Computed values

HSE06 gives tetragonal AlIr2ZrY (I-4m2) a ΔHf of -0.96 eV per atom. HSE06 predicts that hexagonal Mo2ReSe2Te4 (P-6m2) (remark: doubtful: it includes the strain energy of another functional's geometry) has a ΔHf of -0.25 eV per atom. HSE06 predicts that Pb5S2Se3 (R3m) has a ΔHf of -0.42 eV per atom. RPA@r2SCAN gives rhombohedral AlRhF6 (R-3) a ΔHf of -2.68 eV per atom. SevenNet-0 (machine-learned potential) predicts that rhombohedral CuSiAsTe (R3m) has a ΔHf of -0.04 eV per atom. PBEsol gives Mg6HfZr2In3 (C2/m) a ΔHf of -0.19 eV per atom. r2SCAN+rVV10 gives trigonal Ru3Ag2Co3 (P3m1) (remark: not the ground state) a ΔHf of 0.29 eV per atom. PBEsol predicts that tetragonal NiGe (P4/nmm) has a ΔHf of -0.27 eV per atom. vdW-DF3-opt1 gives cubic Sc3YP4 (Pm-3m) a ΔHf of -1.59 eV per atom. PBEsol gives trigonal TiMgTeO6 (P312) a ΔHf of -2.12 eV per atom. HSE06 gives hexagonal CoTiGe (P6_3/mmc) (remark: doubtful: a missing or small moment may come from starting with too little spin, or none) a ΔHf of -0.38 eV per atom. r2SCAN+SOC predicts that trigonal AlGa2In3N6 (P3m1) (remark: doubtful: it includes the strain energy of another functional's geometry) has a ΔHf of -0.44 eV per atom.